| compound | symmetry | case | method | ionization energy [eV] |
|---|---|---|---|---|
| BSbO4 | I-4 | (100) surface, 9.6 Å film | DFT-PBEsol | 6.6 |